Within DFT (PBEsol), Al2NbTi3 (#164) is found to have an Allen–Dynes logarithmic average frequency of 20.3 meV, a London magnetic penetration depth of the defect-free crystal of 87 nm, a ξ_0 (clean limit) of 37 nm, a Fermi-surface variation of the superconducting energy gap Δ of 36 % and a λ⟨ω²⟩ of 340 meV².

Within DFT (PBEsol), antiperovskite Cr3GaN (Pm-3m) is found to have an Allen–Dynes logarithmic average frequency of 25.6 meV, a London magnetic penetration depth of the defect-free crystal of 58 nm, a ξ_0 (clean limit) of 73 nm, a Fermi-surface variation of the superconducting energy gap Δ of 66 % and a λ⟨ω²⟩ of 700 meV².